Formula	Symmetry	System	Functional	Remark	Conduction-band effective mass [m_e]
ordered In0.5Ga0.5BN2	Amm2	-	PBEsol	-	0.27
cesium silver fluoride (Cs3AgF4)	Immm	-	vdW-DF3-opt2	-	0.62
rubidium sodium gold oxide (Rb2NaAuO)	P4/mmm	-	PBEsol	-	0.33
SrBiSbSnO6	R3	-	r2SCAN	-	0.91
SrSiN2	I-42d	-	GLLB-SC	doubtful	1.08
scandium niobium oxide (ScNbO4)	C2/m	-	PBEsol	-	0.99
silver gold aluminum sulfide (AgAuAl2S4)	I-4	-	rSCAN	-	0.22
copper silver aluminum oxide (CuAgAl2O4)	P-3m1	superlattice, 2/2 stacking	WC	-	1.00
Al2SSe2	Imm2	-	PBEsol+D4	-	0.36
ordered Ga2GeTe0.5Se0.5	I-4	-	MS-PBEl	doubtful: the gap is so narrow that the bands may be inverted	0.02
calcium tin fluoride (Ca2SnF8)	C2/m	-	PBEsol	-	0.76
NaTlSe2S	Cm	-	HSEsol	-	0.29
zinc hafnium oxide (Zn2HfO4)	Imma	-	LDA	-	0.30
Rb2PbZnF6	Fm-3m	-	r2SCAN	-	0.74
CaZrH6	Fm-3m	-	GLLB-SC	-	1.27
AuLiCuPSe4	I-4	-	PBEsol+D4	-	0.10
magnesium yttrium tin oxide (MgY2SnO6)	R-3	-	r2SCAN	-	0.45
ScPS2Se2	C2	-	PBEsol	-	0.83
rubidium potassium aluminum fluoride (RbKAlF5)	Pmmm	-	PBEsol	-	0.59
BeCdGeS2O2	C2	-	LDA	-	0.24
NaCaMgInBr6	R3	-	r2SCAN	-	0.78
indium gallium aluminum phosphide (In3Ga2Al2P7)	R3m	-	r2SCAN	-	0.21
barium scandium silver telluride (BaScAgTe3)	Cmcm	-	r2SCAN	-	0.68
ordered Sc0.8In0.2N	Immm	-	r2SCAN	-	0.34
ordered Sn0.75Si0.25STe	P1	-	r²SCAN+D3(BJ)	-	0.58
magnesium strontium tungsten oxide (Mg2SrWO6)	C2/m	-	TASK	-	1.26
BaSr2Pb3SeS5	Cm	-	PBEsol	-	0.26
SrCdSbH	P3m1	-	HLE17	-	0.19
aluminum selenide (Al2Se5)	I4/m	-	AM05	-	0.55
NaAgSe	Cmme	-	TM	doubtful: it relaxed to a cell whose proportions differ from the given one's by over 8%	0.37
YCuSnSe2S	Cc	-	r2SCAN	-	0.55
CaAgSeCl	R-3m	-	r²SCAN-L	-	0.39